{"compound": "K₇La₅H₂O₁₀", "space_group": "P3̄m1", "method": "r²SCAN", "magnetic moment per atom [μB per atom]": 0.00}
{"compound": "TeS₂", "space_group": "R3̄m", "method": "HSE06+D3", "magnetic moment per atom [μB per atom]": 0.00}
{"compound": "Ba₂CuSi", "space_group": "R3m", "method": "r2SCAN+rVV10", "magnetic moment per atom [μB per atom]": 0.00}
{"compound": "RbGeP", "space_group": "R3m", "method": "HSE06+D3", "magnetic moment per atom [μB per atom]": 0.00}
{"compound": "CuInAsO₃I", "space_group": "P1̄", "method": "r2SCAN+rVV10", "magnetic moment per atom [μB per atom]": 0.00}
{"compound": "LaMg10Ag2", "space_group": "Fmmm", "method": "r²SCAN", "magnetic moment per atom [μB per atom]": 0.00}
{"compound": "HfTiW4Au2", "space_group": "Pmma", "method": "r²SCAN", "magnetic moment per atom [μB per atom]": 0.00}
{"compound": "Cs₂AgAsTe₄", "space_group": "Fddd", "method": "r2SCAN+rVV10", "magnetic moment per atom [μB per atom]": 0.00}